First-principles data

GdSb in Fm-3m
functional: PBEsol
density of electronic states g(E) within roughly 0.4 eV on either side of the Fermi level: 0.333 states/eV per atom
electron spin polarization in an energy window around EF: -41.58 %
maximum atom-resolved spin moment: 6.952 μB